Calculated properties

According to PET-MAD-S 1.6 (machine-learned potential), Zr2ZnN (space group R-3m) has a lowest optical phonon at the zone centre (negative if imaginary) of 114.1 cm⁻¹.

According to HSE06, orthorhombic Ta7Cr (space group Cmmm) has a lowest optical phonon at the zone centre (negative if imaginary) of 78.30 cm⁻¹.

At the HSE06 level, AlB2-type TiB2 (space group P6/mmm) (-1.5% uniaxial strain along [11-20]) shows a lowest optical phonon at the zone centre (negative if imaginary) of 536.1 cm⁻¹.

According to optB88-vdW, 3R-NbSe2 (space group R3m) has a lowest optical phonon at the zone centre (negative if imaginary) of 126.0 cm⁻¹.